DFT results

With vdW-DF2, we obtain for ordered SiSe0.75S0.25 in #5 a volume per atom of 28 A^3/atom.

Calculations on a (110)-oriented surface of magnesium gallium nitride (Mg4Ga2N) in #141 (6.0 Å film) with DFT (LDA) yield a N(E) within ~0.2 eV of EF of 0.325 states/eV per atom.

Calculations on a (100)-cut slab of scandium aluminum germanide (Sc2Al3Ge2) (about 10 Å thick (on the ordered crystal's own axes), with Mg for the outermost Al) with mBEEF yield a work function Φ of 3.5 eV.

With rVV10, we obtain for Sb2SSeTe in #12 a Voigt–Reuss–Hill shear modulus of 20.56 GPa, a Young's modulus E in the Hill approximation of 51.73 GPa and a Poisson's ratio (Hill) of 0.258.

Calculations on K2PbSn2Se4 in C2/m with mBEEF yield a volume per atom of 32 A^3/atom.

With DFT (r2SCAN), we obtain for calcium magnesium hydride (Ca4Mg3H14) in #189 a theoretical width of the largest electronic gap close to EF of 3.544 eV and a theoretical E_gap (HOMO-LUMO) of 3.544 eV.

Calculations on ZrNiSi in Pnma with DFT-PBEsol yield an E_form of -1.0 eV atom⁻¹.

Calculations on the Ba2CoB2O6 (010) surface in #12 (7.9 Å film) with DFT-PBEsol (remark: not the ground state) yield a largest local spin magnetic moment μ_spin of 2.502 μ_B.